| crystal | space group | case | functional | calculated bandgap energy [eV] |
|---|---|---|---|---|
| rhombohedral InAlCTe | R3m | - | HSE06@PBE | 1.12 |
| (0 0 1)-oriented orthorhombic CsBaI₃ surface | Pnma | 10.1 Å thin film | PBEsol+D3(BJ) | 3.69 |
| monoclinic W₂MoS₃Se₃ | Cm | two-dimensional structure, thickness of 2 layers | HSE06@PBE | 1.77 |
| CdI2-type MgI2 | P-3m1 | sheet, 2 layers | HSE06@PBE | 4.57 |
| (0 1 0)-oriented monoclinic GaAl₄As₅ surface | Cm | 6.0 Å thin film | HSE06@PBE | 1.04 |
| (1 0 1)-oriented tetragonal CuBi₂ surface | I4/mcm | 4.4 Å thin film | DFT (PBE) | 0.00 |
| FeB-type HfSi | Pnma | (001) surface, 10.4 Å film | LDA (VWN) | 0.00 |
| (1 0 0)-oriented orthorhombic ScNbB₂ surface | Pmn2₁ | 6.3 Å thin film | DFT (PBE) | 0.00 |